First-principles data

Formula, Space group, Theory, Remark, Result
Mg2SnGeAsP3, "P1, no. 1", r2SCAN, -, mean distance from As to its 4 nearest neighbours 2.562 Å
CdIn2GeSb3As, "Cm, no. 8", PET-OMat-S+D3(BJ) (machine-learned potential), -, energy of formation 0.02 eV/atom
Ti2VC3, P-3m1, WC, -, energy of formation -0.78 eV/atom
C5Si3, Cm, r2SCAN, without LO-TO splitting, top optical phonon 1003 cm-1